First-principles data

Q: What does r²SCAN+rVV10 give for a wurtzite ZnO(0001) surface, pre-fluorinated with 5.6 bridging F per nm², onto which 3.7 HF per nm² have been adsorbed (cell area 1.08 nm²) (remark: a rebuilt layer, which a real surface needn't reach; from a provisional projection; the polar slab has an unscreened field)?
A: The mean fluorine–zinc ICOHP for added fluorine that is 4-fold coordinated by zinc and sits over 0.6 Å below at least one of those atoms is -0.88 eV and the mean ICOBI per F–Zn bond for added F coordinated to 4 Zn and lying more than 0.6 Å below at least one of them is 0.09.